First-principles data

monoclinic HgSb₄S₈ in C2/c by OFR2 -> lattice parameter a 21.752 Å, lattice parameter b 3.902 Å, lattice parameter c 30.251 Å, ∠(a, c) 104.06 degrees
Nb₂AlC MAX phase by OFR2 -> compression modulus 186 GPa; vs experiment: bulk modulus 165 GPa (sound velocities)